## the reaction CHC(O)CCO* → CHC(C)O* + CO* on Ir(100)
harmonic transition-state theory on optB88-vdW//rev-vdW-DF2 results
remark: the same calculation in rev-vdW-DF2 missed its lab check on barriers
base-10 logarithm of the forward reaction rate constant in s⁻¹ at 200 °C: 9.2
base-10 logarithm of the forward reaction rate constant in s⁻¹ at 300 °C: 9.9
base-10 logarithm of the forward reaction rate constant in s⁻¹ at 400 °C: 10.4
log10 k_b (s⁻¹ per site, unit coverages) at 300 °C: 1.8